We ran r²SCAN on Fe5O8 in R-3m and found that its density ρ is 4.85 g/cm^3, its decomposition energy ΔEd (compound minus competing phases) is 76 meV per atom, its cohesive energy is 5.09 eV/atom and its DOS at the Fermi level is 0.08 per eV per atom. We ran r²SCAN on Ti₂Pd₂In in P4₂/mnm and found that its density ρ is 8.30 g/cm^3, its decomposition energy ΔEd (compound minus competing phases) is -8 meV per atom, its cohesive energy is 4.54 eV/atom and its DOS at the Fermi level is 0.67 per eV per atom. We ran r²SCAN on Mn₃Fe₅Co₈ in Pm3̄m and found that its density ρ is 8.27 g/cm^3, its decomposition energy ΔEd (compound minus competing phases) is -2 meV per atom, its cohesive energy is 4.65 eV/atom and its DOS at the Fermi level is 0.18 per eV per atom. We ran r²SCAN on Th₂Pt₃Si in P1̄ and found that its density ρ is 14.32 g/cm^3, its decomposition energy ΔEd (compound minus competing phases) is 49 meV per atom, its cohesive energy is 6.84 eV/atom and its DOS at the Fermi level is 0.63 per eV per atom. When Ba₄CrO₅ in P4/nmm is calculated with r2SCAN+U, the density ρ is 5.91 g/cm^3 and the decomposition energy ΔEd (compound minus competing phases) is 71 meV per atom. We ran PBE on Co₃AuN in Pm3̄m and found that its density ρ is 11.43 g/cm^3, its decomposition energy ΔEd (compound minus competing phases) is 44 meV per atom, its cohesive energy is 4.63 eV/atom and its DOS at the Fermi level is 0.89 per eV per atom. We ran r²SCAN on Ti₂CdN in P6₃/mmc and found that its density ρ is 6.47 g/cm^3, its decomposition energy ΔEd (compound minus competing phases) is -16 meV per atom, its cohesive energy is 4.92 eV/atom and its DOS at the Fermi level is 0.48 per eV per atom. We ran PBE on DyTl in P4/mmm and found that its density ρ is 11.19 g/cm^3, its decomposition energy ΔEd (compound minus competing phases) is -20 meV per atom and its DOS at the Fermi level is 0.77 per eV per atom. When CsLi₃ICl₃ in P6̄2c is calculated with PBE, the density ρ is 2.32 g/cm^3, the decomposition energy ΔEd (compound minus competing phases) is 52 meV per atom and the cohesive energy is 3.14 eV/atom. We ran r2SCAN+rVV10 on TlPbBr₂Cl in Cmcm and found that its density ρ is 6.18 g/cm^3, its decomposition energy ΔEd (compound minus competing phases) is 19 meV per atom and its cohesive energy is 3.08 eV/atom. When Cd4CoI10 in I-4 is calculated with r2SCAN+U, the density ρ is 3.10 g/cm^3 and the decomposition energy ΔEd (compound minus competing phases) is 20 meV per atom. We ran r2SCAN+U+rVV10 on Na₇V₂O₂Cl₉ in Immm and found that its density ρ is 2.61 g/cm^3 and its decomposition energy ΔEd (compound minus competing phases) is 57 meV per atom. When B4Se5S in P21/m is calculated with r2SCAN+rVV10, the density ρ is 3.28 g/cm^3, the decomposition energy ΔEd (compound minus competing phases) is 72 meV per atom and the cohesive energy is 4.35 eV/atom. We ran r2SCAN+rVV10 on CdSe₂O₅ in C2/c and found that its density ρ is 4.96 g/cm^3, its decomposition energy ΔEd (compound minus competing phases) is -1 meV per atom and its cohesive energy is 3.64 eV/atom. When Zr₃Ga₂ in P4/mbm is calculated with PBE, the density ρ is 6.84 g/cm^3, the decomposition energy ΔEd (compound minus competing phases) is -10 meV per atom, the cohesive energy is 5.32 eV/atom and the DOS at the Fermi level is 1.05 per eV per atom. We ran r²SCAN on Sr₂AsI in R3̄m and found that its density ρ is 4.33 g/cm^3 and its cohesive energy is 3.63 eV/atom. When β-AgGaO₂ is calculated with PBE, the density ρ is 6.12 g/cm^3, the decomposition energy ΔEd (compound minus competing phases) is 79 meV per atom and the cohesive energy is 3.99 eV/atom. When LaRhIn₂ in Cmcm is calculated with r²SCAN, the density ρ is 8.43 g/cm^3, the decomposition energy ΔEd (compound minus competing phases) is -63 meV per atom, the cohesive energy is 4.31 eV/atom and the DOS at the Fermi level is 0.40 per eV per atom. When ScVNiAl in F4̄3m is calculated with r²SCAN, the density ρ is 5.01 g/cm^3, the cohesive energy is 4.64 eV/atom and the DOS at the Fermi level is 0.04 per eV per atom. When CsMnTe2 in I-4m2 is calculated with r2SCAN+rVV10, the density ρ is 5.00 g/cm^3, the decomposition energy ΔEd (compound minus competing phases) is 153 meV per atom, the cohesive energy is 3.07 eV/atom and the DOS at the Fermi level is 0.40 per eV per atom. We ran LAK on RbLi₂P in Pmmn and found that its density ρ is 2.35 g/cm^3 and its decomposition energy ΔEd (compound minus competing phases) is -17 meV per atom. We ran r²SCAN on AgTcO4 in I-42m and found that its density ρ is 4.94 g/cm^3, its decomposition energy ΔEd (compound minus competing phases) is 44 meV per atom and its cohesive energy is 4.60 eV/atom. We ran PBE on ZrFeB in P4/nmm and found that its density ρ is 6.91 g/cm^3, its decomposition energy ΔEd (compound minus competing phases) is 155 meV per atom, its cohesive energy is 6.29 eV/atom and its DOS at the Fermi level is 0.74 per eV per atom. We ran r2SCAN+D4 on SbBr₂F in Ama2 and found that its density ρ is 4.32 g/cm^3 and its decomposition energy ΔEd (compound minus competing phases) is 23 meV per atom.